amorphous In-Ga-O with In:Ga = 3:1, O atom (bonded to 3 In; to 4 In without the defect; 2.96 Å from the defect) at interstitial H (charge -1; as H on metal; nearest metals In at 1.8 Å, In at 2.0 Å, Ga at 2.4 Å, In at 2.9 Å and In at 3.5 Å) / HSE06 on r2SCAN geometries (remark: such values missed their lab check; a learned potential made the glass; usually not the lowest form at this charge; includes a lasting rearrangement of the glass; the sign means little, as η is near 1) / ¹⁷O C_Q 2.61 MHz
OH-terminated amorphous SiO<sub>2</sub> (4.1 OH nm⁻²), band of the bend of OH bonded to Si (mixed with the antisymmetric N-C stretch of CH3 bonded to N; the highest in wavenumber of 3 such; one mode per cell) at the reacting site after the step O-H* + SiMe2(NMe2)2 → O-SiMe(NMe2)2* + CH4, 1.5 nm² supercell / r2SCAN+rVV10 (remark: such values missed their lab check in r2SCAN+rVV10; one small patch, and a learned potential made the glass; the product may have lower forms) / harmonic normal-mode frequency 1196 1/cm
α-aluminum oxide, rhodium substituting for aluminum (Rh<sub>Al</sub>), net magnetization 2 μB (q = -2), 1 μB (q = -3) / r²SCAN (remark: one charge is never the lowest (negative U); one vibration describes it poorly; from an extrapolated curve; such values missed their lab check) / HR factor, q = -3, starting at the q = -2 geometry 47
Mo interstitial in a-Ta<sub>2</sub>O<sub>5</sub>, in the 0 charge state, mean over the most stable site of each cell / DD-PBE0 on r2SCAN geometries (remark: not checked against measurements; a learned potential made the glass) / solution energy referenced to the isolated Mo atom -2.43 eV